Computed values

With WC, we obtain for a neutral In vacancy (VIn) in Sc₃InO₆ [R3, No. 146] (40 atoms/cell) a net spin moment of the cell of 3 μB and a largest spin moment on one atom of 0.564 μB.